ωB97M-V//r2SCAN+rVV10 run on fluorine-functionalized amorphous Al2O3 at a coverage of 7.2 F/nm², reaction HfCl4 → HfCl3* + Cl* at a full inhibitor layer of (dimethylamino)trimethylsilane (bound by SiMe3(NMe2) → SiMe3(NMe2)*; 0.9 per nm²), 1.11 nm² cell (remark: not checked against measurements; one patch of a glass that a learned potential made; the slab has a lower form) finished: ΔE_rxn (separated reactants → adsorbed products) = -1.55 eV
optB88-vdW//r2SCAN+rVV10 run on 0.25 ML O(hcp)/Ru(0001) in the (2×2) phase, reaction [C2H6N]* + Ru(EtCp)2 → EtCp* + [C2H6N]Ru(EtCp) (Ru(EtCp)2 = bis(ethylcyclopentadienyl)ruthenium) at a full inhibitor layer of (dimethylamino)trimethylsilane (bound by SiMe3(NMe2) → SiC3H9* + C2H6N*; 1.1 per nm²), 1.76 nm² cell (remark: not checked against measurements; a structure isn't fully relaxed) finished: reaction energy including product desorption, relative to the separated reactants = 2.78 eV
optB88-vdW//r2SCAN+rVV10 run on bare Cu(111), reaction [C6H6N]* + TiBr4 → Br* + [C6H6N]TiBr3 at a full inhibitor layer of aniline (bound by aniline → C6H6N* + ½ H2; 5.4 per nm²), less one molecule per cell,, 1.48 nm² cell (remark: not checked against measurements; a lower path may exist; from a constrained structure, not a true saddle; the top may be a constrained point on the way into the layer) finished: ΔE‡ relative to the separated reactants = 1.02 eV, E_TS − E_IS, with the adsorbed state as initial state (IS) = 1.61 eV
transition-state theory on ωB97M-V//r2SCAN+rVV10 run on amorphous SiO2 film surface with an areal OH density of 4.1/nm², reaction OH* + Si(OH)(OtBu)3 → C12H27O4Si* + H2O (Si(OH)(OtBu)3 = tris(tert-butoxy)(hydroxy)silane) at a full inhibitor layer of (dimethylamino)trimethylsilane (bound by SiMe3(NMe2) + H* → SiC3H9* + C2H7N; 2.8 per nm²), less one molecule per cell,, 1.45 nm² cell, gas at 10 Pa (remark: not checked against measurements; one patch of a glass that a learned potential made; the slab has a lower form; with estimated vibrations) finished: log10 of the net rate per site in s⁻¹ at 150 °C, ignoring competing reactions = -9.4, log10 of the net rate per site in s⁻¹ at 250 °C, ignoring competing reactions = -8.2, log10 of the net rate per site in s⁻¹ at 350 °C, ignoring competing reactions = -7.4
optB88-vdW//r2SCAN+rVV10 run on bare amorphous HfO2 surface, reaction Mo(PhEt)2 → Mo(PhEt)* + PhEt (Mo(PhEt)2 = bis(ethylbenzene)molybdenum), 1.19 nm² cell (remark: r2SCAN+rVV10 missed its lab check on barriers; a higher saddle may lie on the way; a lower path may exist; an unconfirmed saddle; crowded by its periodic images; one patch of a glass that a learned potential made) finished: E_TS − E_IS, with the adsorbed state as initial state (IS) = 1.68 eV
rev-vdW-DF2//r2SCAN+rVV10 run on a-MoO3 surface (4.1 OH nm⁻²) representing the native oxide of molybdenum, reaction Ru(tmm)(CO)3 → Ru(tmm)(CO)2* + CO (Ru(tmm)(CO)3 = tricarbonyl(trimethylenemethane)ruthenium) at a full inhibitor layer of aniline (bound by aniline + OH* → C6H6N* + H2O; 2.7 per nm²), 1.46 nm² cell (remark: not checked against measurements; from a constrained structure, not a true saddle; one patch of a glass that a learned potential made) finished: ΔE‡ relative to the separated reactants = 1.07 eV, E_TS − E_IS, with the adsorbed state as initial state (IS) = 1.77 eV, transition-state destabilization by the inhibitor (positive if raised), inhibited minus uninhibited surface at their respective best sites = 0.21 eV
transition-state theory on optB88-vdW//r2SCAN+rVV10 run on clean TiN (100) facet, reaction [C6H6N]* + W(CO)6 → [C6H6N]W(CO)5* + CO at a full inhibitor layer of aniline (bound by aniline → C6H6N* + ½ H2; 4.5 per nm²), 1.78 nm² cell, gas at 10 Pa (remark: not checked against measurements; from a constrained structure, not a true saddle; its electronic state is in doubt; with estimated vibrations) finished: common logarithm of the forward reaction rate coefficient (per second, from the adsorbed state) at 250 °C = -42.0
transition-state theory on r2SCAN+rVV10 run on bare tungsten(110), MoF6 adsorbed on a full inhibitor layer of butanal (bound by butanal → C4H7O* + ½ H2; 4.0 per nm²), 1.48 nm² cell, gas at 10 Pa (remark: not checked against measurements; the adsorbed precursor is ionized, so this holds only at about one per cell; with estimated vibrations) finished: common logarithm of the fraction of sites occupied by the intact molecule at equilibrium at 400 °C, disregarding reactions = -3.5